Computed values

Within r2SCAN+D3(BJ)-ATM, ordered Zr0.75Ti0.25N (Pmm2, no. 25) is found to have an electronic DOS in a window of about ±0.2 eV centered on the Fermi energy of 0.278 states/eV per atom.
Within PBEsol, CoN (F-43m) is found to have an electronic DOS in a window of about ±0.2 eV centered on the Fermi energy of 0.706 states/eV per atom, an average v_F of 5.068 10⁵ m/s, a G_VRH of 52.97 GPa, a VRH-averaged elastic modulus E of 149.5 GPa, a c11 of 329.1 GPa and a c12 of 254.0 GPa.
Within SCAN, ScNb2Mn3 (P4/mmm, no. 123) (under 8 GPa pressure) (remark: doubtful: the cells may be in different spin or electronic states, so their differences needn't come from the stated change) is found to have an electronic DOS in a window of about ±0.2 eV centered on the Fermi energy of 0.760 states/eV per atom, a spin polarization around the Fermi energy of -66.72 % and a max. atomic spin moment m_s of 0.941 Bohr magnetons.
ZrWS3Se (P3m1) was studied in HSE06, where its electronic DOS in a window of about ±0.2 eV centered on the Fermi energy equals 0.223 states/eV per atom.